Task: estimate the r2SCAN+rVV10 result for a C atom (in C4O4W; bonded to O and W; one of 3 alike) of the adsorbed product of the step W(CO)5* → W(CO)4* + CO* (earlier: W(CO)6 dissociates at its bond to CO) on bare (0001)-oriented cobalt surface (coverage 1.19 per nm²) (remark: the product may have lower forms).
Answer: C–O bond length 1.14 angstrom, C–W bond length 2.01 angstrom and z − z(top heavy atom of the adsorbate-free surface) 4.0 angstrom

Q: What does r2SCAN+rVV10 give for a C atom (bonded to O and 3 C) of intact adsorbed tBuOH on amorphous HfO2 bearing 6.7 OH groups per square nanometer (coverage 0.84 per nm²) (remark: one small patch, and a learned potential made the glass)?
A: The C–O bond length is 1.46 angstrom, the r(C-C) is 1.52 angstrom and the z − z(top heavy atom of the adsorbate-free surface) is -0.3 angstrom.